Computed values

compound; space group; case; method; lowest optical phonon at the zone centre (negative if imaginary) [cm⁻¹]
stannite CuZn2InS4; I-42m; +0.8% uniaxial strain along [110]; DFT-HSE06; 82.43
rhombohedral Au3AgZn4; #166; sheared by +2.25% between the [0001] and [11-20] axes; PET-OMat-S (machine-learned potential); 30.45